Calculations on tetragonal ZrTaC2 (space group P4/mmm) (under biaxial strain of +1.6% in the (001) plane) with PET-MAD-S 1.6 (machine-learned potential) yield an energy relative to the unstrained cell of 10.94 meV/atom and a mean in-plane stress, positive in tension of 8.755 GPa.
With DFT (PBEsol), we obtain for tetragonal RbCaInP2 (space group P-4m2) (under biaxial strain of +1.2% in the (001) plane) an energy relative to the unstrained cell of 1.838 meV/atom and a mean in-plane stress, positive in tension of 0.757 GPa.
With ADP (force field), we obtain for monoclinic ZrNb5 (space group P2/m) (under uniaxial strain of -0.75% in the [010] direction) an energy relative to the unstrained cell of 0.332 meV/atom and a uniaxial stress, positive in tension of -0.762 GPa.
Calculations on monoclinic Li4SiGeO6 (space group Cm) (uniaxial strain ∥ [001]: +2.4%, transverse dimensions constant) with PET-OMat-S (machine-learned potential) yield an energy relative to the unstrained cell of 2.600 meV/atom and a uniaxial stress, positive in tension of 3.253 GPa.
With PET-OMAD-S+D3(BJ) (machine-learned potential), we obtain for MgZnO2 (space group P3m1) (+2% biaxial strain in the (10-10) plane) an energy relative to the unstrained cell of 4.602 meV/atom and a mean in-plane stress, positive in tension of 3.319 GPa.
With DFT (PBEsol), we obtain for nitratine (NaNO3) (space group R-3c) (-0.5% uniaxial strain along [11-20]) an energy relative to the unstrained cell of 0.070 meV/atom and a uniaxial stress, positive in tension of -0.197 GPa.
Calculations on rhombohedral perovskite LaGaO3 (under biaxial strain of +1.5% in the (0001) plane) with PET-OMAD-S (machine-learned potential) yield an energy relative to the unstrained cell of 5.058 meV/atom and a mean in-plane stress, positive in tension of 3.906 GPa.
With MEAM (force field), we obtain for orthorhombic CoNi3 (space group Cmmm) (under biaxial strain of -1% in the (001) plane) an energy relative to the unstrained cell of 2.591 meV/atom and a mean in-plane stress, positive in tension of -3.825 GPa.
With DFT-LDA, we obtain for cubic Ge3N4 (space group I-43d) (under uniaxial strain of +2.4% in the [110] direction) an energy relative to the unstrained cell of 5.960 meV/atom and a uniaxial stress, positive in tension of 7.376 GPa.
With PW91, we obtain for zinc-blende GaN (under biaxial strain of -2.4% in the (110) plane) an energy relative to the unstrained cell of 17.36 meV/atom and a mean in-plane stress, positive in tension of -9.629 GPa.
With Stillinger-Weber (force field), we obtain for trigonal Cd2HgZnS4 (space group P3m1) (under biaxial strain of -0.8% in the (0001) plane) an energy relative to the unstrained cell of 1.345 meV/atom and a mean in-plane stress, positive in tension of -1.171 GPa.
With non-SCC DFTB+LJ (tight binding), we obtain for a 2D slab of BN (in-plane εxx = εyy = +0.75%) an energy relative to the unstrained cell of 3.549 meV/atom and a mean in-plane stress, positive in tension of 2.691 N/m.
Calculations on 24R-SiC (under biaxial strain of -2.4% in the (0001) plane) with MEAM (force field) yield an energy relative to the unstrained cell of 20.59 meV/atom and a mean in-plane stress, positive in tension of -13.43 GPa.
Calculations on rhombohedral SrCu4As2 (space group R-3m) (under biaxial strain of -2% in the (0001) plane) with MACE-MPA-0 (machine-learned potential) yield an energy relative to the unstrained cell of 8.562 meV/atom and a mean in-plane stress, positive in tension of -4.107 GPa.
With GFN1-xTB (tight binding), we obtain for CoNi3Si8 (space group R-3m) (+1% biaxial strain in the (0001) plane, other dimensions held) an energy relative to the unstrained cell of 2.244 meV/atom and a mean in-plane stress, positive in tension of 2.346 GPa.
With r2SCAN meta-GGA, we obtain for a 2D slab of WS2 (uniaxial strain of -0.5% parallel to the shortest primitive vector) an energy relative to the unstrained cell of 0.407 meV/atom and a uniaxial stress, positive in tension of -0.756 N/m.
With PET-OMat-S (machine-learned potential), we obtain for monoclinic Ir2Pt2GeSi3 (space group Pm) (under biaxial strain of -1% in the (001) plane) an energy relative to the unstrained cell of 2.727 meV/atom and a mean in-plane stress, positive in tension of -2.911 GPa.
Calculations on tetragonal ZrTiO4 (space group I-4m2) (+1.6% biaxial strain parallel to (001), zero out-of-plane strain) with rigid-ion Morse (force field) yield an energy relative to the unstrained cell of 10.36 meV/atom and a mean in-plane stress, positive in tension of 7.621 GPa.
Calculations on monoclinic WMoO6 (space group P2_1) (under uniaxial strain of +1% in the [100] direction) with DFT (PBEsol) yield an energy relative to the unstrained cell of 0.397 meV/atom and a uniaxial stress, positive in tension of 1.061 GPa.
With SevenNet-0 (machine-learned potential), we obtain for orthorhombic PtNi3Ge4 (space group Pmc2_1) (under uniaxial strain of +1.5% in the [100] direction) an energy relative to the unstrained cell of 0.469 meV/atom and a uniaxial stress, positive in tension of 0.706 GPa.
With MACE-MPA-0 (machine-learned potential), we obtain for TaNb2CN2 (space group Imm2) (-3% biaxial strain in the (001) plane) an energy relative to the unstrained cell of 30.87 meV/atom and a mean in-plane stress, positive in tension of -15.64 GPa.
Calculations on rhombohedral Ga5As4Sb (space group R3m) (uniaxial strain ∥ [0001]: +2.4%, transverse dimensions constant) with PET-OMat-S (machine-learned potential) yield an energy relative to the unstrained cell of 4.914 meV/atom and a uniaxial stress, positive in tension of 2.591 GPa.
With PW91, we obtain for hexagonal Na3Cl2Br (space group P-6m2) (+3% biaxial strain parallel to (0001), zero out-of-plane strain) an energy relative to the unstrained cell of 7.237 meV/atom and a mean in-plane stress, positive in tension of 1.514 GPa.
Calculations on stannite-type Cu2ZnGeTe4 (under uniaxial strain of -1.5% in the [001] direction) with DFT (PBEsol) yield an energy relative to the unstrained cell of 0.783 meV/atom and a uniaxial stress, positive in tension of -0.622 GPa.